First-principles data

amorphous In-Ga-Zn oxide (In:Ga:Zn = 1:1:2), O atom (bonded to 1 In and 3 Zn; 3.53 Å from the defect) at interstitial H (charge +1; as a hydroxyl; nearest metals Zn at 2.5 Å, Zn at 2.6 Å, In at 2.8 Å, Zn at 2.8 Å and Zn at 2.9 Å) | r2SCAN meta-GGA (remark: such values missed their lab check; a learned potential made the glass) | ¹⁷O quadrupole coupling C_Q (eQV_zz/h) 4.16 MHz | electric field gradient asymmetry parameter 0.20